DFT results

c-Si, In on a lattice site, charge 0, spin 1/2, about Cs symmetry, nucleus: Si with 3 Si at 2.33 Å and 1 In at 2.60 Å, with the most spin by r2SCAN on HSE06 geometries (remark: the cell is far too small for this state; the isotropic part lacks core polarization) => ²⁹Si isotropic hyperfine coupling constant -26.1 MHz, anisotropic HF interaction constant b for ²⁹Si (defined by A∥ = a + 2b) -15.5 MHz